DFT results

| crystal | symmetry | method | lattice constant a [Å] | lattice constant c [Å] | density [g/cm³] | mean distance to the nearest neighbour [Å] | shortest distance between two atoms [Å] |
|---|---|---|---|---|---|---|---|
| CoAg3Cu2 | P3m1 | DFT-r2SCAN | 2.738 | 13.39 | 9.739 | 2.656 | 2.518 |